At the harmonic transition-state theory on r²SCAN+rVV10//rev-vdW-DF2 level, Ru(10-15): cyclo[CH2CH2CH2CH2CH]* → cyclo[CH2CH2CH2CHCH]* + H* (remark: the same calculation in rev-vdW-DF2 missed its lab check on barriers) shows a log10 of the forward rate constant in s⁻¹ (200 °C) of 13.0, a log10 of the forward rate constant in s⁻¹ (300 °C) of 13.0, a log10 of the forward rate constant in s⁻¹ (400 °C) of 13.0 and a log10 of the backward rate constant in s⁻¹ (300 °C, per site at unit coverages) of 6.7.
At the harmonic transition-state theory on RPBE//rev-vdW-DF2 level, the elementary step BH2N(CH3)2* + * → N(CH3)2* + BH2* on Mo(111) shows a log10 of the forward rate constant in s⁻¹ (200 °C) of 9.3, a log10 of the forward rate constant in s⁻¹ (300 °C) of 10.0, a log10 of the forward rate constant in s⁻¹ (400 °C) of 10.6, a log10 of the backward rate constant in s⁻¹ (300 °C, per site at unit coverages) of 6.3 and a log10 of the reaction probability per collision from the gas (300 °C) of -0.8.
According to harmonic transition-state theory on r²SCAN+rVV10//rev-vdW-DF2, the reaction SiI2N(CH3)2* → SiIN(CH3)2* + I* on Si-terminated C49-TiSi2(021) (axes a < c < b) (remark: the same calculation in rev-vdW-DF2 missed its lab check on barriers) has a log10 of the forward rate constant in s⁻¹ (200 °C) of 10.2, a log10 of the forward rate constant in s⁻¹ (300 °C) of 10.6, a log10 of the forward rate constant in s⁻¹ (400 °C) of 10.9 and a log10 of the backward rate constant in s⁻¹ (300 °C, per site at unit coverages) of 3.4.
According to harmonic transition-state theory on rev-vdW-DF2, *CHCHCHCHCHO → *CHCHCHCHCO + *H over Rh(111) (remark: this method missed its lab check on barriers) has a log10 of the forward rate constant in s⁻¹ (200 °C) of 10.7, a log10 of the forward rate constant in s⁻¹ (300 °C) of 11.1, a log10 of the forward rate constant in s⁻¹ (400 °C) of 11.4 and a log10 of the backward rate constant in s⁻¹ (300 °C, per site at unit coverages) of 6.1.
According to harmonic transition-state theory on r²SCAN+rVV10//rev-vdW-DF2, the reaction cyclo[CH(SiCl)CHCHCHCH]* → cyclo[CH(Si)CHCHCHCH]* + Cl* on Si-terminated ZrSi2(021) (axes c < a < b) (remark: the same calculation in rev-vdW-DF2 missed its lab check on barriers) has a log10 of the forward rate constant in s⁻¹ (200 °C) of 8.1, a log10 of the forward rate constant in s⁻¹ (300 °C) of 9.2, a log10 of the forward rate constant in s⁻¹ (400 °C) of 10.0 and a log10 of the backward rate constant in s⁻¹ (300 °C, per site at unit coverages) of 1.1.
According to harmonic transition-state theory on optB88-vdW//rev-vdW-DF2, the reaction CCO* → CO* + C* on Ir(111) precovered with 3.9 CO per nm² (1.03 nm² cell) (remark: the same calculation in rev-vdW-DF2 missed its lab check on clean surfaces' barriers) has a log10 of the forward rate constant in s⁻¹ (200 °C) of 5.6, a log10 of the forward rate constant in s⁻¹ (300 °C) of 6.8, a log10 of the forward rate constant in s⁻¹ (400 °C) of 7.7 and a log10 of the backward rate constant in s⁻¹ (300 °C, per site at unit coverages) of 2.5.